| compound | space group | case | functional | result |
|---|---|---|---|---|
| hexagonal InMnNb | P6_3/mmc | - | DFT (r2SCAN) | DOS near EF (about ±0.2 eV) 0.551 states/eV per atom; GH 57.23 GPa; E_VRH 146.6 GPa; C11 204.9 GPa; C12 99.56 GPa; C13 45.28 GPa |
| CaCuO2 | P4/mmm | +5.4% shear strain between [001] and [100] | LAK | DOS near EF (about ±0.2 eV) 0.181 states/eV per atom; ⟨vF⟩ 6.589 10⁵ m/s; elastic strain energy 4.099 meV per atom; shear stress component 2.085 GPa |
| tetragonal PbPt5P | P4/mmm | +2.4% biaxial strain in the (110) plane, other dimensions held | hybrid DFT (HSE06) | DOS near EF (about ±0.2 eV) 0.249 states/eV per atom; elastic strain energy 24.32 meV per atom; half-trace of the in-plane stress tensor (compression negative) 9.232 GPa |
| tetragonal Mo6AlNb | P4/mmm | - | WC | DOS near EF (about ±0.2 eV) 0.868 states/eV per atom |
| tetragonal HoAs2O4Cl | P4/mmm | - | DFT-PBEsol | DOS near EF (about ±0.2 eV) 0.706 states/eV per atom; spin polarization around the Fermi energy -98.38 %; max. atomic spin moment ms 3.849 Bohr magnetons |
| hexagonal Ga2CdSiO6 | P-6m2 | on the lattice of ZnGa2SiO6 | DFT-PBEsol | DOS near EF (about ±0.2 eV) 0.073 states/eV per atom |
| cubic cadmium monoxide | Fm-3m | - | optB88-vdW | DOS near EF (about ±0.2 eV) 0.261 states/eV per atom; ⟨vF⟩ 2.163 10⁵ m/s |
| cubic AlPt2Ti | Fm-3m | - | DFT (r2SCAN) | DOS near EF (about ±0.2 eV) 0.746 states/eV per atom; ⟨vF⟩ 4.250 10⁵ m/s |
| cubic GaAuLaCa | F-43m | - | HSEsol | DOS near EF (about ±0.2 eV) 0.481 states/eV per atom; ⟨vF⟩ 6.383 10⁵ m/s |
| tetragonal ScCaSb2 | I4/mmm | +1.2% biaxial strain in the (001) plane | DFT (r2SCAN) | DOS near EF (about ±0.2 eV) 0.679 states/eV per atom; elastic strain energy 2.195 meV per atom; half-trace of the in-plane stress tensor (compression negative) 1.074 GPa |
| trigonal SnZrHfTe6 | P3m1 | - | rev-vdW-DF2 | DOS near EF (about ±0.2 eV) 0.349 states/eV per atom |
| Ta4Fe5Ge | P4/mmm | on the lattice of V4Fe5Ge | DFT (LDA) | DOS near EF (about ±0.2 eV) 0.828 states/eV per atom; spin polarization around the Fermi energy 45.71 %; max. atomic spin moment ms 0.872 Bohr magnetons |